DFT results

Task: estimate the vdW-DF2 result for CsSbTe2 (space group R3m, no. 160).
Answer: G_VRH 11.64 GPa, VRH-averaged elastic modulus E 29.90 GPa, elastic tensor component C11 34.82 GPa, elastic tensor component C12 15.24 GPa and elastic tensor component C13 16.48 GPa

Task: estimate the PBEsol result for KLaTi2O6 (space group Fm-3m).
Answer: G_VRH 113.3 GPa, VRH-averaged elastic modulus E 284.2 GPa, ΔE (vs. Amm2 phase) 55.57 meV atom⁻¹, Poisson's ratio (Hill) 0.255 and isotropic aggregate V_P 8.111 km/s

Task: estimate the PET-OMat-S (machine-learned potential) result for lutetium indium carbide (LuIn3C3) (space group P63/mmc, no. 194).
Answer: G_VRH 66.82 GPa, VRH-averaged elastic modulus E 165.6 GPa, elastic tensor component C11 224.5 GPa, elastic tensor component C12 77.37 GPa, elastic tensor component C13 52.90 GPa and elastic tensor component C33 157.4 GPa

Task: estimate the MACE-MPA-0 (machine-learned potential) result for lead lanthanum tantalum oxide (Pb2LaTaO6) (space group R-3, no. 148).
Answer: G_VRH 33.88 GPa, VRH-averaged elastic modulus E 91.15 GPa, elastic tensor component C11 136.2 GPa, elastic tensor component C12 84.68 GPa, elastic tensor component C13 67.58 GPa and elastic tensor component C33 171.8 GPa